## SnSiGe<sub>2</sub> (I2<sub>1</sub>2<sub>1</sub>2<sub>1</sub>)
PBE results
remark: doubtful: it includes the strain energy of another functional's geometry
enthalpy of mixing ΔH<sub>mix</sub> from the P-4m2 end members SiGe<sub>3</sub> and Sn<sub>3</sub>Si: 18.80 meV per atom